compound  symmetry  method  remark  energy relative to the composition-weighted average of LaAlO₃ and LaInO₃ in their R3̄c forms [meV atom⁻¹]
rhombohedral ordered LaAl₀.₅In₀.₅O₃  R3̄, #148  r²SCAN+D4  doubtful: the cell and its end members may not have kept one structure  25.09